crystal; symmetry; method; elastic constant C33 [GPa]; elastic constant C44 [GPa]; Poisson's ratio (Hill average); longitudinal speed of sound in a polycrystal [km/s]; transverse speed of sound in a polycrystal [km/s]; elastic Debye temperature [K]
Hf2TiNbN4; I-4m2, tetragonal; DFT-PBEsol; 650.0; 123.0; 0.260; 6.962; 3.964; 595.0